At the r²SCAN level, the rhodium oxide Rh4O3 (#115) (remark: the magnetic order is undecided) shows a maximum local moment m_max of 0.43 μB, a spontaneous magnetization of 0.20 T, a Fermi-level spin polarization magnitude of 34 % and an energy of the lowest non-ferromagnetic order relative to the ferromagnetic state of 3 meV per magnetic atom.

According to r2SCAN+rVV10, the lead titanium oxide Pb2TiO5 (#1) has a cell volume per atom of 13.0 Å³/atom.

According to r²SCAN, Na3AgCd2Bi2O (Immm) has a calculated bandgap energy of 0.00 eV.

At the r²SCAN level, intermetallic ErZn2 (#191) (remark: 4f levels left out) shows a calculated bandgap energy of 0.00 eV.

According to r²SCAN, SrLa2NiTe5 (P4/nmm) has a calculated bandgap energy of 0.00 eV.

At the r²SCAN level, the lanthanum palladium vanadium oxide LaPd2VO6 (#62) shows a mass per unit volume of 5.78 g/cm3, a ΔE vs. competing phases of 197 meV per atom and a cohesion energy of 5.39 eV/atom.

According to r2SCAN+U, Tm2Cr2O7 (Cm) has a ΔH_f of -2.95 eV/atom.

At the r²SCAN level, the manganese cobalt carbide Mn2Co2C (#123) shows a cell volume per atom of 11.4 Å³/atom.

According to r²SCAN, the manganese indium silicide MnInSi (#129) has a ΔH_f of -0.05 eV/atom.

At the HSE06 level, the lanthanum copper titanium oxide La2CuTi2O8 (#65) shows a calculated bandgap energy of 2.41 eV.

At the PET-MAD, in a cluster expansion on structures that the potential relaxed and DFT didn't level, the yttrium scandium oxide Y3ScO6 (#148) (pair: Sc Y) shows a disordering temperature T_dis (MLIP-CE) of 2750 K, a fraction of antisite defects at 1000 K (ML potential cluster expansion) of 6.0 % and an ordering energy ΔE_ord (CE trained on ML potential energies) of 58 meV per atom.

According to r2SCAN+rVV10, the yttrium bismuth cobalt selenide YBiCo2Se5 (#11) has a magnetic moment of 0.00 Bohr magnetons per atom.

According to derived from r2SCAN and from AFQMC on cohesion (with the RPA's size correction), ZnBeWMoN4 (P3m1) has a volume-normalised AFQMC cohesive energy of 0.582 eV/Å³.

At the r2SCAN+U+rVV10 level, CrO7RuSb (#7) shows a mass per unit volume of 6.05 g/cm3, a ΔE vs. competing phases of 64 meV per atom and a density of states at the Fermi level of 0.31 per eV per atom.

At the r²SCAN level, the (10-10) facet of NiAs-type NiSb (NSP calculation) shows a surface energy per unit area of 0.88 J/m².

According to r2SCAN+rVV10, PbSn3S4 (R3) (no spin) has a ΔH_f of -0.52 eV/atom.